* layered hexagonal (held flat) AlN with Ca on 8.33% of the cation sites and Zr on 8.33% of the cation sites, clamped to the wurtzite phase's (0001) plane at +2% biaxial strain, one quasi-random Al40Ca4Zr4N48 cell: r²SCAN+rVV10 (remark: not checked against measurements) lattice constant a 3.271 angstrom, c 4.453 angstrom
* lithium and vanadium co-doped AlN, rocksalt phase, at 8.33% and 8.33% of the cation sites, respectively, stress-free, one quasi-random Al40Li4V4N48 cell: r²SCAN+rVV10 (remark: not checked against measurements) lattice constant a 4.051 angstrom
* AlN in the flat-layer P6_3/mmc-type hexagonal structure (planarity imposed), with Mg on 37.5% and Mo on 12.5% of cation sites, stress-free, one quasi-random Al24Mg18Mo6N48 cell: r2SCAN meta-GGA (remark: not checked against measurements) lattice constant a 3.413 angstrom, c 4.298 angstrom
* zinc blende GaN co-doped with 12.5% Sr and 12.5% Zr on the cation sites, stress-free, one quasi-random Ga36Sr6Zr6N48 cell: r²SCAN+rVV10 (remark: not checked against measurements) lattice constant a 4.676 angstrom
* perovskite BaZrO$_{3}$ with 1 substitutional Ba_Zr and 1 V_O in 8 formula units, lowest arrangement found, stress-free, space group P1, pseudocubic axes a ≤ b ≤ c: DFT (PBEsol) (remark: not checked against measurements) a 4.188 angstrom, b-axis length 4.220 angstrom, lattice constant c 4.223 angstrom, volume per formula unit 74.64 Å^3, mean octahedron–anion–octahedron bond angle 165.4 degrees, maximum deviation of the cell angles from 90° 0.3 degrees
* perovskite (BaTiO$_{3}$)_8 cell with La occupying 1 and Li occupying 1 of the Ba positions, lowest arrangement found, stress-free, space group P4mm, pseudocubic axes a ≤ b ≤ c: DFT-LDA (remark: not checked against measurements) a 3.901 angstrom, b-axis length 3.901 angstrom, lattice constant c 3.965 angstrom, volume per formula unit 60.33 Å^3, mean octahedron–anion–octahedron bond angle 172.6 degrees
* layered hexagonal (held flat) Al0.75Sc0.25N with Mg on 8.33% of the cation sites and Hf on 8.33% of the cation sites, stress-free, one quasi-random Al28Sc12Hf4Mg4N48 cell: r²SCAN+rVV10 (remark: not checked against measurements) lattice constant a 3.455 angstrom, c 4.322 angstrom
* beryllium and germanium co-doped AlN, rocksalt phase, at 25% and 25% of the cation sites, respectively, stress-free, one quasi-random Al24Be12Ge12N48 cell: DFT-LDA (remark: not checked against measurements) lattice constant a 4.019 angstrom
* a (111) superlattice of perovskite BaTiO3 and CaTiO3, 1 and 1 cation planes in turn, stress-free, space group R3, pseudocubic axes a ≤ b ≤ c: DFT-LDA (remark: not checked against measurements) a 3.881 angstrom, b-axis length 3.881 angstrom, lattice constant c 3.881 angstrom, volume per formula unit 58.46 Å^3, mean octahedron–anion–octahedron bond angle 164.4 degrees, maximum deviation of the cell angles from 90° 0.3 degrees
* zinc blende AlN co-doped with 8.33% Ga and 8.33% Y on the cation sites, stress-free, one quasi-random Al40Ga4Y4N48 cell: r²SCAN+rVV10 (remark: not checked against measurements) lattice constant a 4.448 angstrom
* layered hexagonal (held flat) ZnO with Cd on 8.33% of the cation sites, clamped to the wurtzite phase's (0001) plane at +3% biaxial strain, one quasi-random Zn44Cd4O48 cell: r2SCAN meta-GGA (remark: not checked against measurements) lattice constant a 3.365 angstrom, c 4.682 angstrom
* AlN in the flat-layer P6_3/mmc-type hexagonal structure (planarity imposed), with Mg on 8.33% and Hf on 8.33% of cation sites, clamped to the wurtzite phase's (0001) plane at +3% biaxial strain, one quasi-random Al40Mg4Hf4N48 cell: r²SCAN+rVV10 (remark: not checked against measurements) lattice constant a 3.266 angstrom, c 4.324 angstrom